formula; case; method; remark; mass-weighted displacement ΔQ between the charge states (+4/+3) [amu^½ Å]; largest displacement of an atom between the charge states (+4/+3) [Å]
m-HfO2; interstitial rhodium, spin-polarized, total moment 1 μB at charge state +4 and 0 μB at charge state +3; DD-r2SCAN; an unsure charge correction; 1.81; 0.07